Simulation summary

Calculations on the BaZn2O3(112) surface in Immm, orthorhombic with r2SCAN yield an E_surf of 0.93 J/m2.

Calculations on the melilite-type Ca2ZnGe2O7(102) surface with r2SCAN yield an E_surf of 0.95 J/m2.

With r2SCAN, we obtain for the Sn2Te5(100) surface in C2/m, monoclinic an E_surf of 0.08 J/m2.

Calculations on the MgZr5Ru6(12-34) surface in P-3m1, trigonal with r2SCAN yield an E_surf of 2.49 J/m2.

Calculations on the Mg(IO3)2·H2O(102) surface in P2_1/c, monoclinic with r2SCAN yield an E_surf of 0.37 J/m2.

With r2SCAN, we obtain for the (100) surface of Ba6ZrS8 in Fm-3m an E_surf of 0.35 J/m2.

Calculations on the (01-11) surface of Ca2ScO3 in P-3m1 with r2SCAN+rVV10 yield an E_surf of 1.11 J/m2.

With r2SCAN, we obtain for the (110) surface of Er4PtCd in F-43m an E_surf of 1.25 J/m2.